{"formula": "low-density amorphous InGaZnO4 (5.24 g/cm³)", "case": "Zn atom (neighbours O at 1.95, 1.95, 2.01 and 2.01 Å; nearest metal Zn at 2.96 Å; 4.18 Å from the defect) at interstitial H (charge 0; as H on metal; nearest metals Zn at 1.8 Å, Ga at 3.1 Å, Zn at 3.2 Å, In at 3.2 Å and In at 3.3 Å)", "xc": "LAK on r2SCAN geometries", "remark": "a learned potential made the glass; this form is never the stable one in HSE06", "net s spin on the atom (in its PAW sphere) [electrons]": 0.001, "net p spin on the atom (in its PAW sphere) [electrons]": 0.006, "net d spin on the atom (in its PAW sphere) [electrons]": 0.007}
{"formula": "In-Ga-Zn oxide (amorphous, 1:1:4 metal atomic ratio)", "case": "Zn atom (neighbours O at 1.92, 1.94 and 2.03 Å; nearest metal Zn at 2.84 Å; 1.9 Å from the defect) at an O vacancy (charge +1; the missing O was bonded to 4 Zn; nearest metals Zn at 1.9 Å, Zn at 2.1 Å, Zn at 2.3 Å, Zn at 3.1 Å and In at 3.5 Å)", "xc": "LAK on r2SCAN geometries", "remark": "a learned potential made the glass; this form is never the stable one in HSE06", "net s spin on the atom (in its PAW sphere) [electrons]": 0.036, "net p spin on the atom (in its PAW sphere) [electrons]": 0.038, "net d spin on the atom (in its PAW sphere) [electrons]": 0.009}
{"formula": "Ga2O3 (amorphous)", "case": "Ga atom (neighbours O at 1.86, 1.91, 1.91 and 1.92 Å; nearest metal Ga at 2.82 Å; 1.78 Å from the defect) at an O vacancy holding one H (charge 0; as H on metal; the missing O was bonded to 3 Ga; nearest metals Ga at 1.4 Å, Ga at 1.8 Å, Ga at 2.6 Å, Ga at 3.4 Å and Ga at 3.5 Å)", "xc": "DFT (r2SCAN)", "remark": "a learned potential made the glass; this form is never the stable one in HSE06", "net s spin on the atom (in its PAW sphere) [electrons]": 0.018, "net p spin on the atom (in its PAW sphere) [electrons]": 0.033, "net d spin on the atom (in its PAW sphere) [electrons]": 0.020}